Within r²SCAN+rVV10, SbSe [No. 164] is found to have a mean atoms-in-molecules (AIM) charge on Sb of 0.67 e and a mean atoms-in-molecules (AIM) charge on Se of -0.67 e.

Within r²SCAN+rVV10, S2TlY [No. 166] is found to have a mean atoms-in-molecules (AIM) charge on Tl of 0.62 e, a mean atoms-in-molecules (AIM) charge on Y of 2.02 e and a mean atoms-in-molecules (AIM) charge on S of -1.32 e.

Zr4O [Pm-3m] was studied in r2SCAN, where its mean atoms-in-molecules (AIM) charge on Zr equals 0.39 e and its mean atoms-in-molecules (AIM) charge on O equals -1.55 e.

Within r2SCAN, Y2MgGeC [P4/mmm] is found to have a mean atoms-in-molecules (AIM) charge on Y of 1.70 e, a mean atoms-in-molecules (AIM) charge on Mg of 1.56 e, a mean atoms-in-molecules (AIM) charge on Ge of -2.31 e and a mean atoms-in-molecules (AIM) charge on C of -2.65 e.

Within r2SCAN, AcCe2LaN4 [No. 10] is found to have a mean atoms-in-molecules (AIM) charge on La of 1.68 e, a mean atoms-in-molecules (AIM) charge on Ce of 1.86 e, a mean atoms-in-molecules (AIM) charge on Ac of 1.78 e and a mean atoms-in-molecules (AIM) charge on N of -1.80 e.

PtSe2 (platinum diselenide) [No. 62] was studied in r2SCAN, where its mean atoms-in-molecules (AIM) charge on Pt equals 0.16 e and its mean atoms-in-molecules (AIM) charge on Se equals -0.08 e.

Ag6CaGe2 [No. 123] was studied in r2SCAN, where its mean atoms-in-molecules (AIM) charge on Ca equals 1.44 e, its mean atoms-in-molecules (AIM) charge on Ag equals -0.09 e and its mean atoms-in-molecules (AIM) charge on Ge equals -0.45 e.

ScFe3B4 [Cmcm] was studied in r2SCAN, where its mean atoms-in-molecules (AIM) charge on Sc equals 1.60 e, its mean atoms-in-molecules (AIM) charge on Fe equals 0.11 e and its mean atoms-in-molecules (AIM) charge on B equals -0.48 e.

Zr6ON [R32] was studied in r2SCAN, where its mean atoms-in-molecules (AIM) charge on Zr equals 0.58 e, its mean atoms-in-molecules (AIM) charge on O equals -1.50 e and its mean atoms-in-molecules (AIM) charge on N equals -1.98 e.

Within r²SCAN+rVV10, KMnS3Y [No. 63] is found to have a mean atoms-in-molecules (AIM) charge on K of 0.84 e, a mean atoms-in-molecules (AIM) charge on Y of 2.01 e, a mean atoms-in-molecules (AIM) charge on Mn of 1.10 e and a mean atoms-in-molecules (AIM) charge on S of -1.32 e.

Within r2SCAN, Cu2PtSc5 [No. 140] is found to have a mean atoms-in-molecules (AIM) charge on Sc of 1.41 e, a mean atoms-in-molecules (AIM) charge on Pt of -3.39 e and a mean atoms-in-molecules (AIM) charge on Cu of -1.84 e.

Within r²SCAN+rVV10, C25H32F6NO2PRu [No. 1] is found to have a mean atoms-in-molecules (AIM) charge on N of -1.31 e, a mean atoms-in-molecules (AIM) charge on H of 0.09 e, a mean atoms-in-molecules (AIM) charge on Ru of 0.76 e, a mean atoms-in-molecules (AIM) charge on C of 0.04 e, a mean atoms-in-molecules (AIM) charge on P of 3.99 e and a mean atoms-in-molecules (AIM) charge on O of -1.20 e.

AgInSbSe4 [Imma] was studied in r²SCAN+rVV10, where its mean atoms-in-molecules (AIM) charge on Ag equals 0.36 e, its mean atoms-in-molecules (AIM) charge on In equals 1.25 e, its mean atoms-in-molecules (AIM) charge on Sb equals 1.12 e and its mean atoms-in-molecules (AIM) charge on Se equals -0.68 e.

Within r²SCAN+rVV10, AcKSSe [No. 160] is found to have a mean atoms-in-molecules (AIM) charge on K of 0.81 e, a mean atoms-in-molecules (AIM) charge on Ac of 2.03 e, a mean atoms-in-molecules (AIM) charge on Se of -1.40 e and a mean atoms-in-molecules (AIM) charge on S of -1.44 e.

LaO6SrTi2 [No. 121] was studied in r²SCAN+U, where its mean atoms-in-molecules (AIM) charge on Sr equals 1.61 e, its mean atoms-in-molecules (AIM) charge on La equals 2.14 e, its mean atoms-in-molecules (AIM) charge on Ti equals 2.22 e and its mean atoms-in-molecules (AIM) charge on O equals -1.37 e.

Within r2SCAN, Ge3SrV [No. 194] is found to have a mean atoms-in-molecules (AIM) charge on Sr of 1.34 e, a mean atoms-in-molecules (AIM) charge on V of 0.89 e and a mean atoms-in-molecules (AIM) charge on Ge of -0.74 e.

Within r²SCAN+rVV10, As16Te3 [No. 166] is found to have a mean atoms-in-molecules (AIM) charge on As of 0.02 e and a mean atoms-in-molecules (AIM) charge on Te of -0.10 e.

Within r2SCAN, Rh2Se3 [P-31c] is found to have a mean atoms-in-molecules (AIM) charge on Rh of 0.34 e and a mean atoms-in-molecules (AIM) charge on Se of -0.23 e.

Within r²SCAN+rVV10, Ba2K3Te6U [No. 12] is found to have a mean atoms-in-molecules (AIM) charge on K of 0.80 e, a mean atoms-in-molecules (AIM) charge on Ba of 1.40 e, a mean atoms-in-molecules (AIM) charge on U of 1.81 e and a mean atoms-in-molecules (AIM) charge on Te of -1.17 e.

AcGaS4Sr [No. 11] was studied in r²SCAN+rVV10, where its mean atoms-in-molecules (AIM) charge on Sr equals 1.59 e, its mean atoms-in-molecules (AIM) charge on Ga equals 1.25 e, its mean atoms-in-molecules (AIM) charge on Ac equals 2.09 e and its mean atoms-in-molecules (AIM) charge on S equals -1.23 e.

Within r²SCAN+U, F4MnRb [No. 14] is found to have a mean atoms-in-molecules (AIM) charge on Rb of 0.93 e, a mean atoms-in-molecules (AIM) charge on Mn of 2.04 e and a mean atoms-in-molecules (AIM) charge on F of -0.74 e.

AgHfNaTe3 [No. 11] was studied in r²SCAN+rVV10, where its mean atoms-in-molecules (AIM) charge on Na equals 0.87 e, its mean atoms-in-molecules (AIM) charge on Ag equals 0.00 e, its mean atoms-in-molecules (AIM) charge on Hf equals 1.85 e and its mean atoms-in-molecules (AIM) charge on Te equals -0.90 e.

Within r²SCAN+rVV10, BaBiPt [No. 12] is found to have a mean atoms-in-molecules (AIM) charge on Ba of 1.30 e, a mean atoms-in-molecules (AIM) charge on Pt of -0.90 e and a mean atoms-in-molecules (AIM) charge on Bi of -0.40 e.

Within r2SCAN, As2NiTa [No. 62] is found to have a mean atoms-in-molecules (AIM) charge on Ta of 1.37 e, a mean atoms-in-molecules (AIM) charge on Ni of 0.04 e and a mean atoms-in-molecules (AIM) charge on As of -0.71 e.